With DFT (LDA), we obtain for CuHfGe in No. 194 (remark: doubtful: it includes the strain energy of another functional's geometry) a formation energy of -0.51 eV per atom.
Calculations on Mo₆N in No. 162 with r²SCAN-L yield a formation energy of 0.04 eV per atom.
With hybrid DFT (HSE06), we obtain for Au₅Rh₃Ta₄ in No. 8 a formation energy of -0.26 eV per atom.
Calculations on V3PtGeSi3 in P4mm with r²SCAN+SOC (remark: doubtful: it includes the strain energy of another functional's geometry) yield a formation energy of -0.13 eV per atom.
Calculations on PtSn₃S₆Se₂ in No. 156 with vdW-DF-cx (remark: doubtful: it includes the strain energy of another functional's geometry) yield a formation energy of -0.49 eV per atom.
With r²SCAN+SOC, we obtain for Lu₂AsTe in No. 166 a formation energy of -1.57 eV per atom.
Calculations on eitelite MgNa₂C₂O₆ with AM05 (remark: doubtful: it includes the strain energy of another functional's geometry) yield a formation energy of -1.87 eV per atom.
With PET-OMAD-S (machine-learned potential), we obtain for Cd5Se3Te2 in R3m a formation energy of -0.47 eV per atom.